DFT results

monoclinic Mo2S2SeTe (Cm, #8), +2% equibiaxial strain in (100) by PET-OMAD-S+D3(BJ) (machine-learned potential) (remark: without LO-TO splitting) -> top zone-centre optical mode 421 cm-1
cubic La3SnO (Pm-3m, #221) by SCAN -> mean atomic volume 25.6 Å³/atom
rhombohedral RbReCl6 (R-3, #148), cell parameters taken from CsReCl6 by DFT (PBEsol) -> total magnetic moment per atom 0.25 μB/atom
tetragonal BaMgAg2Te2F2 (P4mm, #99) by r²SCAN-L -> mean atomic volume 22.0 Å³/atom